Computed values

formula & case & functional & remark & Arrhenius activation energy at 250 °C, relative to the adsorbed state [eV] & lg(k/s⁻¹) for the reaction starting from the adsorbed state, 250 °C & common logarithm of the rate coefficient for the reverse process (per second) at 250 °C & base-10 logarithm of the reactive sticking coefficient, 250 °C \\
\hline
amorphous SiO$_2$ with 4.1 OH/nm² & reaction O-H* + BuCCH → O-(BuCCH·H)* (BuCCH = 1-hexyne), 1.45 nm² cell, gas at 10 Pa & transition-state theory on HSE06-D3(BJ)//r2SCAN+rVV10 & r2SCAN+rVV10 missed its lab check on sticking probabilities; one patch of a glass that a learned potential made; the slab has a lower form & 1.59 & -3.8 & -9.8 & -12.2 \\
amorphous Al$_2$O$_3$ with 7.2 OH/nm² & reaction [C4H7O2]* + Mo(CO)6 → [C4H7O2]Mo(CO)5* + CO at a full inhibitor layer of butanoic acid (bound by nPrCOOH + OH* → C4H7O2* + H2O; 4.5 per nm²), less one molecule per cell,, 1.11 nm² cell, gas at 10 Pa & transition-state theory on HSE06-D3(BJ)//r2SCAN+rVV10 & not checked against measurements; an unconfirmed saddle; one patch of a glass that a learned potential made; the reference layer relaxed to a lower form; the slab has a lower form; with estimated vibrations & 1.73 & -5.2 & 8.9 & -14.2 \\